Calculated properties

When Pm-3m NiAl(110) on P63/m PrBr3(10-10) is calculated with r2SCAN+rVV10 (remark: this method failed a lab check: work of separation), the ideal work of separation is 0.18 J/m².
When Ba2NF (10-14) (R-3m) covered by AlInAs2 (100) (P-4m2) [zincblende (110)] is calculated with r2SCAN+rVV10 with HSE06 band edges, the valence band lineup (film measured from the substrate) is 0.20 eV and the conduction band lineup (film measured from the substrate) is -0.24 eV.
We ran r2SCAN on TiNi in contact with β-Ga2O3 (001) and found that its interfacial energy is -3.31 J/m².
We ran r2SCAN on Zr3V on amorphous HfO2 (remark: a learned potential made the glass) and found that its work function of the separated electrode is 3.470 eV and its rigid work of separation is 3.530 J/m².
When W in contact with AlP (110) is calculated with r2SCAN, the interfacial energy is 2.00 J/m².
When Ca4P2O (001) (I4/mmm) covered by PtS (101) (P4_2/mmc) is calculated with r2SCAN+rVV10 with HSE06 band edges, the valence band lineup (film measured from the substrate) is 0.28 eV and the conduction band lineup (film measured from the substrate) is -0.19 eV.
When the MoO2 (10-1) (P2_1/c)/HfO2 (011) (Pbca) interface is calculated with r2SCAN+rVV10 (remark: this method failed a lab check: work of separation), the ideal work of separation is 1.89 J/m².
When amorphous Zn0.8Si0.2O1.2 on GaN is calculated with dielectric-dependent PBE0 (remark: a learned potential made the glass), the calculated electronic band gap of the insulating layer is 4.396 eV.
When ScF3 (110) (Pm-3m) covered by HfZrO4 (101) (P-1) [baddeleyite (-101)] is calculated with r2SCAN+rVV10 with HSE06 band edges, the valence band lineup (film measured from the substrate) is 3.85 eV and the conduction band lineup (film measured from the substrate) is 0.43 eV.
When the junction between KSbO3 and NaNbO3 on NaNbO3(001) is calculated with a dielectric-dependent hybrid + spin-orbit coupling (remark: this method failed a lab check: barrier for electrons), the conduction band lineup (second layer measured from the first layer) is 2.184 eV.
When crystalline Ti3ZrN4 deposited on a-ZrO2 is calculated with r2SCAN with HSE06 band edges (remark: a learned potential made the glass; doubtful), the barrier height Φ_Bp is 4.222 eV.
We ran r2SCAN+rVV10 with HSE06 band edges on Pm-3m MgAg(110) on C2/c Nb2O5(001) (remark: this method failed a lab check: a barrier's change between two metals on one substrate) and found that its barrier height Φ_Bn is 0.26 eV and its barrier height Φ_Bp is 3.84 eV.